Calculated properties

Au2Sb3 in R-3m, no. 166
functional: r2SCAN+rVV10
incompressibility: 76 GPa

Bi2NiO6 in P42/mnm, no. 136
functional: r2SCAN+U
incompressibility: 154 GPa

Y4ScSi2B8 in P4/mbm, no. 127
functional: r²SCAN
incompressibility: 135 GPa

Li3AgSn in R3m, no. 160
functional: r2SCAN+rVV10
incompressibility: 41 GPa